First-principles data

GGA-PBE gives the Pb_Al defect in Ba2AlTaO6 (P4/mmm) (1 of 4 replaced) a net spin magnetisation per cell of 0.926 Bohr magnetons and a largest on-site spin moment of 0.230 Bohr magnetons.

PBE+D3(BJ) predicts that In substituting for Ti in SnTiS4 (P-3m1) (1 in 4) (remark: doubtful) has a net spin magnetisation per cell of 0.120 Bohr magnetons and a largest on-site spin moment of 0.012 Bohr magnetons.